Calculated properties

Crystal & Case & Theory & Remark & Result \\
\hline
Co (0001), bare & reaction CoCp2 → C10H9Co* + H* (by C-H scission; CoCp2 = bis(cyclopentadienyl)cobalt) at a full inhibitor layer of aniline (bound by aniline → C6H6N* + ½ H2; 2.0 per nm²), 10 Pa gas pressure, 1.47 nm² cell & transition-state theory on optB88-vdW//r2SCAN+rVV10 & not checked against measurements; an unconfirmed saddle; the inhibitors move aside, over an unknown barrier; with estimated vibrations & log10 of the fraction of impinging molecules that react at 250 °C -4.3 \\
bare W(110) & reaction SiH3(nBu) → SiH2(nBu)* + H* (SiH3(nBu) = butylsilane), 1.13 nm² cell, gas at 10 Pa & transition-state theory on rev-vdW-DF2//r2SCAN+rVV10 & this method missed its lab check on sticking probabilities; an upper limit; no saddle was found & log10 of the fraction of impinging molecules that react at 250 °C 0.0 \\
Cu$_2$O(100) with bridging OH at an areal density of 5.6/nm², standing in for copper's native oxide & reaction [C4H9S]* + Ru(EtCp)2 → EtCp* + [C4H9S]Ru(EtCp) (Ru(EtCp)2 = bis(ethylcyclopentadienyl)ruthenium) at a full inhibitor layer of butanethiol (bound by BuSH + OH* → C4H9S* + H2O; 5.6 per nm²), 10 Pa gas pressure, 1.43 nm² cell & transition-state theory on HSE06-D3(BJ)//r2SCAN+rVV10 & not checked against measurements; a surface atom is drawn up, over an unknown barrier; an inhibitor lifts off the surface, over an unknown barrier; from a constrained structure, not a true saddle; with estimated vibrations & log10 of the fraction of impinging molecules that react at 250 °C -65.3 \\
gas-phase reaction Ru(EtCp)(dmpd) + Si(OH)4 → Ru(OSi(OH)3)(EtCp) + Hdmpd & second reactant: a molecular model of a silanol, in a model with no Si-H; surface modeled: silica; Hdmpd: 2,4-dimethyl-1,3-pentadiene, dmpd: 2,4-dimethylpentadienyl & transition-state theory with Eckart tunneling on ωB97M-V//ωB97X-D3(BJ) & not checked against measurements; part of the path wasn't followed, so the barrier may be higher & log10 of the per-collision reaction probability at 100 °C in the high-pressure limit -17.6; log10 of the per-collision reaction probability at 200 °C in the high-pressure limit -14.6; log10 of the per-collision reaction probability at 300 °C in the high-pressure limit -13.2; log10 of the per-collision reaction probability at 400 °C in the high-pressure limit -12.3 \\
gas-phase reaction NH3 + SiH(OSiH3)3 → H2 + Si(NH2)(OSiH3)3 & second reactant: a molecular model of a hydride; surface modeled: silica & transition-state theory with Eckart tunneling on ωB97M-V//ωB97X-D3(BJ) & not checked against measurements & log10 of the per-collision reaction probability at 100 °C in the high-pressure limit -24.6; log10 of the per-collision reaction probability at 200 °C in the high-pressure limit -20.4; log10 of the per-collision reaction probability at 300 °C in the high-pressure limit -17.6; log10 of the per-collision reaction probability at 400 °C in the high-pressure limit -15.6 \\
a-Al$_2$O$_3$ with an OH site density of 7.2 sites/nm² & reaction [C6H6N]* + Mo(C6H6)2 → [C6H6N]Mo(C6H6)* + C6H6 at a full inhibitor layer of aniline (bound by aniline + OH* → C6H6N* + H2O; 4.5 per nm²), less one molecule per cell,, 10 Pa gas pressure, 1.11 nm² cell & transition-state theory on optB88-vdW//r2SCAN+rVV10 & not checked against measurements; a structure isn't fully relaxed; from a constrained structure, not a true saddle; one patch of a glass that a learned potential made; the slab has a lower form; the true top may be higher; with estimated vibrations & log10 of the fraction of impinging molecules that react at 250 °C -18.7 \\
gas-phase ligand exchange Pt(MeCp)(CH3)3 + BH3 → PtH(MeCp)(CH3)2 + BH2CH3 & - & transition-state theory with Eckart tunneling on ωB97M-V//ωB97X-D3(BJ) & not checked against measurements & log10 of the per-collision reaction probability at 100 °C in the high-pressure limit -14.6; log10 of the per-collision reaction probability at 200 °C in the high-pressure limit -12.5; log10 of the per-collision reaction probability at 300 °C in the high-pressure limit -11.2; log10 of the per-collision reaction probability at 400 °C in the high-pressure limit -10.3 \\
Mo (110), bare & reaction Mo(PhEt)2 → C16H19Mo* + H* (by C-H scission; Mo(PhEt)2 = bis(ethylbenzene)molybdenum) at a full inhibitor layer of 3-hexyne (bound by hexyne → C6H9* + ½ H2; 3.3 per nm²), 10 Pa gas pressure, 1.54 nm² cell & transition-state theory on rev-vdW-DF2//r2SCAN+rVV10 & not checked against measurements; a structure isn't fully relaxed; with estimated vibrations & log10 of the fraction of impinging molecules that react at 250 °C -18.2 \\
a-HfO$_2$ with an OH site density of 6.7 sites/nm² & reaction [C2H5O]* + Hf(OtBu)4 → OtBu* + [C2H5O]Hf(OtBu)3 (Hf(OtBu)4 = tetrakis(tert-butoxo)hafnium) at a full inhibitor layer of ethanol (bound by EtOH + OH* → C2H5O* + H2O; 5.9 per nm²), 10 Pa gas pressure, 1.19 nm² cell & transition-state theory on ωB97M-V//r2SCAN+rVV10 & not checked against measurements; from a constrained structure, not a true saddle; one patch of a glass that a learned potential made; the constraint may raise the top; with estimated vibrations & log10 of the fraction of impinging molecules that react at 250 °C -28.2 \\
gas-phase formation of SiHCl$_3$ and AlH$_2$Cl from SiCl$_4$ and AlH$_3$ via ligand exchange & - & transition-state theory with Eckart tunneling on ωB97M-V//ωB97X-D3(BJ) & not checked against measurements & log10 of the per-collision reaction probability at 100 °C in the high-pressure limit -5.7; log10 of the per-collision reaction probability at 200 °C in the high-pressure limit -5.3; log10 of the per-collision reaction probability at 300 °C in the high-pressure limit -5.1; log10 of the per-collision reaction probability at 400 °C in the high-pressure limit -4.9 \\
gas-phase reaction Hf(CH3O)(MeCp)2(CH3) + cyclo[CH2SiH2CH2SiH2] → Hf(CH2SiH2CH2SiH2CH3)(CH3O)(MeCp)2 & second reactant: a molecular model of a carbosilane ring of two Si; surface modeled: a low-k organosilicate & transition-state theory with Eckart tunneling on ωB97M-V//ωB97X-D3(BJ) & not checked against measurements; another of the model's groups binds in the highest saddle, which may lie too low & log10 of the per-collision reaction probability at 100 °C in the high-pressure limit -32.5; log10 of the per-collision reaction probability at 200 °C in the high-pressure limit -27.3; log10 of the per-collision reaction probability at 300 °C in the high-pressure limit -23.9; log10 of the per-collision reaction probability at 400 °C in the high-pressure limit -21.4 \\
gas-phase reaction MoCl5 + SiH(OSiH3)3 → MoHCl4 + SiCl(OSiH3)3 & second reactant: a molecular model of a hydride; surface modeled: silica & transition-state theory with Eckart tunneling on ωB97M-V//ωB97X-D3(BJ) & not checked against measurements & log10 of the per-collision reaction probability at 100 °C in the high-pressure limit -11.2; log10 of the per-collision reaction probability at 200 °C in the high-pressure limit -10.3; log10 of the per-collision reaction probability at 300 °C in the high-pressure limit -9.6; log10 of the per-collision reaction probability at 400 °C in the high-pressure limit -9.2 \\
gas-phase reaction HF + cyclo[OSiH2OSiH2OSiH2OSiH2] → HOSiH2OSiH2OSiH2OSiH2F & second reactant: a molecular model of a siloxane ring of four Si; surface modeled: silica & transition-state theory with Eckart tunneling on ωB97M-V//ωB97X-D3(BJ) & not checked against measurements & log10 of the per-collision reaction probability at 100 °C in the high-pressure limit -13.4; log10 of the per-collision reaction probability at 200 °C in the high-pressure limit -11.4; log10 of the per-collision reaction probability at 300 °C in the high-pressure limit -10.1; log10 of the per-collision reaction probability at 400 °C in the high-pressure limit -9.1 \\
gas-phase reaction Hf(CH3)2Cp2 + Si(OH)2(OSiH3)2 → Hf(OSi(OH)(OSiH3)2)(CH3)Cp2 + CH4 & second reactant: a molecular model of a geminal silanol; surface modeled: silica & transition-state theory with Eckart tunneling on ωB97M-V//ωB97X-D3(BJ) & not checked against measurements & log10 of the per-collision reaction probability at 100 °C in the high-pressure limit -9.1; log10 of the per-collision reaction probability at 200 °C in the high-pressure limit -9.0; log10 of the per-collision reaction probability at 300 °C in the high-pressure limit -9.0; log10 of the per-collision reaction probability at 400 °C in the high-pressure limit -9.0 \\
the gas-phase reaction Mo(N(CH3)2)4 + SiH3OH → Mo(N(CH3)2)3(OSiH3) + HN(CH3)2 & second reactant: a molecular model of a lone silanol, in its smallest model; surface modeled: silica & transition-state theory with Eckart tunneling on ωB97M-V//ωB97X-D3(BJ) & not checked against measurements; overstated, as the saddle lies below the reactants & log10 of the per-collision reaction probability at 100 °C in the high-pressure limit -3.7; log10 of the per-collision reaction probability at 200 °C in the high-pressure limit -4.1; log10 of the per-collision reaction probability at 300 °C in the high-pressure limit -4.3; log10 of the per-collision reaction probability at 400 °C in the high-pressure limit -4.5 \\
the gas-phase reaction Ru(EtCp)(dmpd) + Si(NH2)4 → Ru(NHSi(NH2)3)(dmpd) + EtCpH & second reactant: a molecular model of an amino group; surface modeled: silicon nitride; EtCpH: 1-ethylcyclopentadiene, dmpd: 2,4-dimethylpentadienyl & transition-state theory with Eckart tunneling on ωB97M-V//ωB97X-D3(BJ) & not checked against measurements; another of the model's groups binds in the highest saddle, which may lie too low & log10 of the per-collision reaction probability at 100 °C in the high-pressure limit -29.5; log10 of the per-collision reaction probability at 200 °C in the high-pressure limit -24.8; log10 of the per-collision reaction probability at 300 °C in the high-pressure limit -21.7; log10 of the per-collision reaction probability at 400 °C in the high-pressure limit -19.5 \\